Simulation summary

Task: estimate the ωB97M-V//ωB97X-D3(BJ) result for gaseous IrF5⁻ (anion of: iridium pentafluoride).
Answer: ground state multiplicity M 2

Task: estimate the RPBE//r2SCAN+rVV10 result for the reaction O-Si(nPr)(OMe)2* + H → O-Si(nPr)(OMe)* + MeOH (ligand's removal by a hydrogen atom; following O-H* + Si(nPr)(OMe)3 → O-Si(nPr)(OMe)2* + MeOH; the grafted Si is bonded to one O of the surface) on α-cristobalite SiO2(101) surface with a single-silanol density of 4.9 nm⁻² (1.63 nm² simulation cell) (remark: not checked against measurements).
Answer: energy barrier measured from the adsorbed state 0.98 eV, ΔE_TS with reactants at infinite separation as reference 1.03 eV, reverse barrier from the adsorbed products 0.96 eV and maximum uphill energy along the full pathway through desorption, from any state to any later one 1.03 eV

Q: What does B2GP-PLYP-D3(BJ)//ωB97X-D3(BJ) give for the gas-phase dissociation Si(OH)(OtBu) → Si(OH) + OtBu (remark: not checked against measurements)?
A: The ΔE_diss(0 K) is 4.89 eV.

Task: estimate the optB88-vdW//rev-vdW-DF2 result for the elementary step CH3C(C)C(CH)CH3* + * → CH3C(C)C(C)CH3* + H* on Ru(0001) (remark: the same calculation in rev-vdW-DF2 missed its lab check).
Answer: activation energy from the adsorbed reactant 0.33 eV

Q: What does DD-PBE0 give for O interstitial in 3:2:1 (In:Ga:Zn) amorphous In-Ga-Zn oxide (site whose q = 0 relaxed structure is a peroxide, In–O distances 2.13 and 2.27 Å to one O and 2.23, 2.25 and 2.34 Å to its partner) (remark: a learned potential made the glass; not checked against measurements, and a related check on crystals missed; a single hole may be bound too weakly; one site in one model)?
A: The effective U of the defect is -0.70 eV.

Q: What does harmonic transition-state theory on RPBE//rev-vdW-DF2 give for *CH3C(CH)CH2 → *CH3C(C)CH2 + *H on Al3Ta(110) (Al-terminated)?
A: The log₁₀ of the forward rate constant k_f (s⁻¹) at 200 °C is 4.4, the log₁₀ of the forward rate constant k_f (s⁻¹) at 300 °C is 5.9, the log₁₀ of the forward rate constant k_f (s⁻¹) at 400 °C is 7.0 and the log₁₀(k_−1/s⁻¹), reverse step, per site with θ = 1 for each reacting adsorbate, T = 300 °C is 10.8.

Task: estimate the ωB97X-D3(BJ) result for SiH3CH3 + OH → SiH3CH2 + H2O (abstraction, gas phase).
Answer: d(O–H) of the new bond in the second product 0.96 angstrom, Mayer's bond order for the new oxygen-hydrogen bond in the second-listed product 1.00 and Hirshfeld partial charge q(O) in the second product -0.33 e

Q: What does r2SCAN+rVV10 give for polar orthorhombic (Pca21) ZrO2 (clamped to the polar phase's (111) plane at -2% biaxial strain, in its own lowest orientation)?
A: The effective number of nearest neighbors of Zr is 6.8, the d_mean(Zr), bond length is 2.133 angstrom, the effective number of nearest neighbors of O is 3.4 and the d_mean(O), bond length is 2.131 angstrom.

Task: estimate the optB88-vdW//rev-vdW-DF2 result for the reaction HCO* → CO* + H* on Pt(111) (remark: not checked against measurements).
Answer: energy change of the surface reaction, each species adsorbed on its own -0.87 eV

Task: estimate the ωB97X-D3(BJ) result for gaseous W(NH2) (name: amidotungsten) (remark: a ground state's spin is unsure).
Answer: harmonic vibrational wavenumber (mode 1 of 6, in increasing order) 558 cm-1, harmonic vibrational wavenumber (mode 2 of 6, in increasing order) 613 cm-1, harmonic vibrational wavenumber (mode 3 of 6, in increasing order) 748 cm-1, harmonic vibrational wavenumber (mode 4 of 6, in increasing order) 1550 cm-1, harmonic vibrational wavenumber (mode 5 of 6, in increasing order) 3525 cm-1 and harmonic vibrational wavenumber (mode 6 of 6, in increasing order) 3623 cm-1

Task: estimate the ωB97M-V//r2SCAN+rVV10 result for 1,3-dimethylimidazol-2-ylidene adsorbed on 4H-SiC(0001), with one OH on each top Si atom (adsorbed as the whole molecule, 1.02 per square nanometre) (remark: not checked against measurements; an idealized termination; at best metastable, as a reacted form is lower in r2SCAN+rVV10).
Answer: adsorbate binding energy E_b (more negative = stronger binding) -0.71 eV

Task: estimate the r2SCAN on r2SCAN+rVV10 geometries result for a C atom (bonded to 3 H and Pt; 5.4 Å above the adsorbate-free surface's top heavy atom) of intact adsorbed Pt(MeCp)Me3 on (111) surface of iridium with 25% of its fcc hollows occupied by oxygen in a 2×2 superstructure (adsorbate coverage of 0.98 per nm²).
Answer: ground-state QTAIM charge of C -0.05 e

Task: estimate the LAK on r2SCAN geometries result for an In atom (neighbours O at 2.07, 2.09, 2.09, 2.11 and 2.26 Å; nearest metal Ga at 3.34 Å; 2.65 Å from the defect) at interstitial H (charge +1; as a hydroxyl; nearest metals In at 2.5 Å, In at 2.5 Å, Zn at 2.6 Å, In at 2.7 Å and In at 2.7 Å) in amorphous InGaZnO4 with a low mass density of 4.75 g cm⁻³ (remark: such values missed their lab check, which had only other elements; a learned potential made the glass).
Answer: C_Q (e²qQ/h) of ¹¹⁵In 221 MHz and electric-field-gradient (EFG) asymmetry η 0.47

Q: What does r2SCAN+rVV10 give for wurtzite LiI, 180° domain wall, (31-40) wall plane (IDB* structure, kink-kink separation 3.5 cells, kink-mediated wall motion using the existing kinks)?
A: The mean Li bond length inside a domain is 2.752 angstrom, the l_av(Li), domain wall is 2.753 angstrom and the ⟨d(Li)⟩, saddle point of wall motion is 2.748 angstrom.

Q: What does PBEsol give for the point defect Sc_{Hf} in monoclinic hafnium oxide (P21/c, No. 14) (net charge -1 e)?
A: The Sc–O interatomic distance (2 closest O neighbours) is 2.05 angstrom, the harmonic scandium–oxygen stretch constant for the 2 closest oxygen atoms is 4.0 eV/Å², the d(Sc–O) for the 3rd nearest O atom is 2.15 angstrom, the k_stretch(Sc–O) for the 3rd nearest O is 2.1 eV/Å², the 4th shortest Sc–O interatomic distance is 2.17 angstrom and the Sc–O stretching force constant for the 4th nearest O atom is 1.7 eV/Å².

Task: estimate the ωB97M-V/SMD//B3LYP-D4 result for the aqueous cleavage of the Ge-Ge bond of GeH2(GeH3)-GeH3 (a cluster model of germanium) by HF2⁻ with NH4⁺ (3 further explicit waters, etchant at 1 mol/L, its parts already together, direct path with no adduct) (remark: this method missed its lab check).
Answer: relative Gibbs energy of the pre-reactive complex (25 °C, separated reactants as zero) 25.7 kJ mol⁻¹, Gibbs energy of the first intermediate relative to the separated reactants (with the bond broken and a new group on the center, 25 °C) 150.3 kJ/mol, relative Gibbs energy ΔG of INT2 (bond cleaved, incoming group bound to the central atom, 25 °C, separated reactants as zero) 151.2 kJ mol⁻¹ and Gibbs energy ΔG of the post-reactive complex relative to the reactants at infinite separation (25 °C) 29.4 kJ mol⁻¹